{"compound": "TaCuAlH", "space_group": "P4/nmm", "method": "DFT-r2SCAN", "cell volume per atom [A^3/atom]": 11.4}
{"compound": "Ti2TcHg intermetallic", "space_group": "P4/mmm, no. 123", "method": "DFT-r2SCAN", "magnetic moment per atom [μ_B/atom]": 0.00}
{"compound": "yttrium gold germanide YAuGe", "space_group": "P6_3mc, no. 186", "method": "DFT-PBEsol", "magnetic moment per atom [μ_B/atom]": 0.00}
{"compound": "CeTa2B2N2", "space_group": "R-3m", "method": "DFT-PBE", "theoretical density [g/cc]": 11.69, "energy relative to the most stable decomposition products [meV atom⁻¹]": 128, "E_coh per atom [eV per atom]": 7.26, "Fermi-level density of states [per eV per atom]": 0.53}
{"compound": "sodium manganese chromium oxide NaMnCrO4", "space_group": "Imma, no. 74", "system": "transition: Curie", "method": "r²SCAN+U fit to orders, Monte Carlo", "T_C (energy-mapping method) [K]": 99}
{"compound": "cesium silver iodide Cs2AgI", "space_group": "R-3m, no. 166", "method": "DFT-HSE06", "computed VBM–CBM gap [eV]": 2.08}
{"compound": "nickel platinum oxide Ni3Pt2O8", "space_group": "C2/m, no. 12", "method": "r²SCAN+U", "theoretical density [g/cc]": 7.68, "energy relative to the most stable decomposition products [meV atom⁻¹]": 52}
{"compound": "copper manganese fluoride Cu5Mn4F18", "space_group": "P2_1/c, no. 14", "method": "DFT-r2SCAN", "remark": "the magnetic order is undecided", "maximum on-site magnetic moment [μB]": 4.08, "magnetisation μ_0M [T]": 0.54, "lowest energy among non-FM spin configurations, referenced to FM [meV per magnetic atom]": -62}
{"compound": "lanthanum scandium silicide LaScSi", "space_group": "I4/mmm, no. 139", "method": "DFT-r2SCAN", "E_f [eV per atom]": -0.70}
{"compound": "strontium manganese technetium oxide Sr2MnTcO6", "space_group": "Fm-3m, no. 225", "method": "DFT-r2SCAN", "maximum on-site magnetic moment [μB]": 2.32, "magnetisation μ_0M [T]": 0.01, "absolute DOS spin polarization at E_F [%]": 39, "lowest energy among non-FM spin configurations, referenced to FM [meV per magnetic atom]": -246.4}
{"compound": "U2CS", "space_group": "C2/m, no. 12", "method": "DFT-r2SCAN", "maximum on-site magnetic moment [μB]": 1.82, "magnetisation μ_0M [T]": 0.00, "absolute DOS spin polarization at E_F [%]": 0.0, "lowest energy among non-FM spin configurations, referenced to FM [meV per magnetic atom]": -41}
{"compound": "manganese iron boride MnFe3B", "space_group": "Cmcm, no. 63", "method": "DFT-r2SCAN", "cell volume per atom [A^3/atom]": 10.7}
{"compound": "manganese niobium sulfide MnNbS3", "space_group": "R32, no. 155", "method": "HSE06+D3", "cell volume per atom [A^3/atom]": 18.5}
{"compound": "antiperovskite Mg3SbN", "method": "r²SCAN+rVV10", "cell volume per atom [A^3/atom]": 16.3}
{"compound": "CsTl4Cl5", "space_group": "Cmcm", "method": "DFT-PBE", "computed VBM–CBM gap [eV]": 2.92}
{"compound": "thallium molybdenum bromide Tl2MoBr6", "space_group": "C2/m, no. 12", "method": "r²SCAN+U", "theoretical density [g/cc]": 5.69}
{"compound": "Lu3O4F", "space_group": "Cmc2_1, no. 36", "method": "DFT-r2SCAN", "magnetic moment per atom [μ_B/atom]": 0.00}
{"compound": "CP2O3NF3", "space_group": "P1, no. 1", "method": "r²SCAN+D4", "theoretical density [g/cc]": 2.11}
{"compound": "zinc-blende MgSe", "space_group": "F-43m", "method": "DFT-PBEsol", "E_f [eV per atom]": -1.21, "observed": "MgSe (phase not stated): formation enthalpy = -272.9 kJ/mol"}
{"compound": "CuFeO(AsO4)", "space_group": "Pnnm", "method": "a test of r²SCAN's magnetic order (no splitting calculated)", "average altermagnetic spin splitting (HSE06) [eV]": 0.000}
{"compound": "K2PH2", "space_group": "Cm, no. 8", "method": "DFT-PBEsol", "cell volume per atom [A^3/atom]": 22.4}
{"compound": "Zr2Bi intermetallic", "space_group": "I4/mmm, no. 139", "method": "DFT-r2SCAN", "cell volume per atom [A^3/atom]": 23.9}
{"compound": "P4O6F6", "space_group": "R3, no. 146", "method": "r²SCAN+D4", "theoretical density [g/cc]": 1.69, "energy relative to the most stable decomposition products [meV atom⁻¹]": 54}
{"compound": "cesium manganese arsenide CsMnAs", "space_group": "P4/nmm, no. 129", "method": "r²SCAN+rVV10", "cell volume per atom [A^3/atom]": 28.2}